We ran r2SCAN+rVV10 on MoF6 adsorbed on a full inhibitor layer of pyridine (bound by pyridine → C5H4N* + ½ H2; 4.5 per nm²) on clean TiN (100) facet (1.78 nm² cell) (remark: its electronic state is in doubt; the adsorbed precursor is ionized, so this holds only at about one per cell) and found that its closest approach of the molecule's F to any inhibitor H atom is 2.11 Å, its vertical distance of the precursor's Mo above the undisturbed layer's highest heavy atom is 2.1 Å and its Bader charge of the adsorbate is -1.00 e.